First-principles data

RPBE on rescaled r2SCAN geometries predicts that an unsupported 0.47-nm-thick nanosheet with (111) faces, made of Ag (Fm-3m, cubic) (2 atomic layers, 300 K, current along [10-1]) (remark: not checked against measurements) has a width-normalised ballistic conductance for a chemical potential shift of -0.2 eV of 5.48 G₀/nm, a width-normalised ballistic conductance for a chemical potential shift of -0.1 eV of 5.67 G₀/nm, a width-normalised ballistic conductance for a chemical potential shift of +0.1 eV of 5.87 G₀/nm and a width-normalised ballistic conductance for a chemical potential shift of +0.2 eV of 5.80 G₀/nm.

HSE06-D3(BJ)//r2SCAN+rVV10 with a ωB97M-V cluster correction predicts that the reaction O-H* + InMe3 → O-InMe2* + CH4 (first ligand exchange) on a-SiO2 slab with a surface OH concentration of 4.1 per nm² (1.45 nm² cell) (remark: not checked against measurements; one patch of a glass that a learned potential made) has a binding energy of the reactant to the surface (negative if bound) of -0.83 eV, a net energy change from isolated reactants to isolated products of -1.92 eV, an energy change on going from infinitely separated reactants to surface-bound products, before any desorb of -2.02 eV and an energy cost of releasing the product molecule from the surface into the gas phase of 0.10 eV.

r²SCAN gives vacant O site in a stack of non-crystalline Al2O3 between W(110) contacts (1.3 Å from the electrode's outer plane at interface 2, at a site bonded to 1 Al + 3 W, 8.8×10¹³ per cm²) (remark: one site in one model) a number of electrons the electrode gains from the defect, from Bader analysis of 1.02 and a shortest distance between W atoms across the vacancy of 2.71 angstrom.

PBE0-D3(BJ)/SMD//B3LYP-D4 predicts that Si–O bond cleavage in Si(OSiH3)(OH)2-OSiH3 (SiO2 cluster model) by acetic acid in aqueous solution (3 further explicit waters, etchant at 1 mol/L, associative path) (remark: this method missed its lab check; the change with temperature is unreliable) has a log10 of the per-bond transition state theory rate in s⁻¹ at 80 °C in 1 M etchant of -0.9.

B2GP-PLYP-D3(BJ)//ωB97X-D3(BJ) predicts that the dissociation of CF2ClI into CFClI and F in the gas phase (remark: not checked against measurements) has a bond dissociation energy (BDE) at 0 K of 4.69 eV.

rev-vdW-DF2 gives the reaction Ru(chd)(CO)* → Ru(chd)* + CO* on Ru/Si-terminated CsCl-type RuSi(110) (chd: 1,3-cyclohexadiene) a r(Ru···C) of the scissile bond in the transition structure of 2.41 angstrom, a rigid-slab imaginary frequency at the first-order saddle point, given as a positive number of 134 1/cm, a Bader charge on the adsorbate in the transition state (net) of -0.31 e and an E_ZPE(TS) − E_ZPE(IS) of -0.04 eV.

B2GP-PLYP-D3(BJ)//ωB97X-D3(BJ) predicts that the dissociative (e,2e) ionization of gas-phase Mo(CO)4(OH2) to CO⁺ and neutral Mo(CO)3(OH2) (remark: not checked against measurements) has a thermochemical threshold Eth(0 K) of 15.63 eV.

PBEsol gives Pca2₁ HfO2 ((101) film at -2% biaxial strain, uniform polarization reversal with oxygen crossing the cation planes, through Pbcm) (remark: the same calculation in r2SCAN+rVV10 missed its lab check; real films switch at far lower fields) an Ec (intrinsic, max. path slope, forward) of 16.2 MV/cm and an intrinsic coercive field from the maximum slope of the switching path, backward of 16.2 MV/cm.

HSE06 predicts that substitutional Cu on the Ga site (CuGa) in beta-Ga2O3 (C2/m, monoclinic) (charge +1, spin 3/2, on the Ga site with 6 O at a mean 2.00 Å, about Cs symmetry, nucleus: O with 3 Ga at 1.88 to 2.10 Å and 1 Cu at 1.94 Å, 1.94 Å from the atom with the most spin) has a spin-up minus spin-down p occupation in the atom's PAW sphere of 0.173 electrons.

LAK on r2SCAN geometries predicts that an O atom (bonded to 1 In and 2 Ga; to 1 In and 3 Ga without the defect; 2.02 Å from the defect) at an O vacancy (charge 0; the missing O was bonded to 2 Ga and 1 Zn; nearest metals Ga at 1.3 Å, Zn at 1.9 Å, Ga at 2.5 Å, Ga at 3.1 Å and Zn at 3.4 Å) in amorphous form of InGaZnO4 (remark: such values missed their lab check; a learned potential made the glass) has a ¹⁷O quadrupole coupling constant (C_Q) of 2.95 MHz.

PBE0-D3(BJ)//ωB97X-D3(BJ) gives the gas-phase ion-pair dissociation e⁻ + MoOCl(NH2) → MoCl(NH2)⁺ + O⁻ + e⁻ (remark: not checked against measurements; a ground state's spin is unsure) a thermochemical threshold Eth(0 K) of 12.59 eV.

r2SCAN+rVV10 predicts that AlN (wurtzite), Zn content 16.7% and Hf content 16.7% of cation sites ((0001) film at 0% biaxial strain, one quasi-random Al32Zn8Hf8N48 cell, single domain) has a clamped-ion piezoelectric constant e33 of -0.59 C/m2, an internal-strain contribution to the piezoelectric constant e33 of 2.70 C/m2 and a clamped-ion elastic stiffness constant c33 of 417 GPa.